We ran TM on ordered Sn$_{0.5625}$Si$_{0.4375}$ in No. 156 (remark: doubtful: the cell isn't fully relaxed) and found that its density of states within about 0.4 eV of the Fermi level is 0.180 states/eV per atom.

When magnesium iron chloride (MgFeCl$_6$) in No. 148 (spins ferromagnetic) is calculated with PBEsol, the density of states within about 0.4 eV of the Fermi level is 0.475 states/eV per atom, the spin polarisation near the Fermi level is -86.87 % and the largest spin moment on one atom is 1.630 μB.

When intermetallic V$_2$CrCo$_9$ in No. 123 is calculated with HSE12, the density of states within about 0.4 eV of the Fermi level is 0.442 states/eV per atom.

When Hf$_2$NiCu$_3$AlGa in No. 156 (+1.5% biaxial strain in the (0001) plane) is calculated with r2SCAN, the density of states within about 0.4 eV of the Fermi level is 0.388 states/eV per atom and the mean in-plane stress, positive in tension is 4.525 GPa.

When Si3GeSn2 in P3m1 (-1% biaxial strain in the (0001) plane) is calculated with vdW-DF-cx, the density of states within about 0.4 eV of the Fermi level is 0.168 states/eV per atom.

When In$_6$AlP$_3$As$_4$ in No. 160 (at 3 GPa) is calculated with LDA, the density of states within about 0.4 eV of the Fermi level is 0.435 states/eV per atom.

We ran r2SCAN on Rh5Co in P4/mmm (-1% uniaxial strain along [001]) and found that its density of states within about 0.4 eV of the Fermi level is 1.227 states/eV per atom and its largest spin moment on one atom is 2.097 μB.

When strontium scandium zirconium oxide (Sr$_3$Sc$_2$ZrO$_9$) in No. 164 is calculated with vdW-DF-cx, the density of states within about 0.4 eV of the Fermi level is 0.726 states/eV per atom.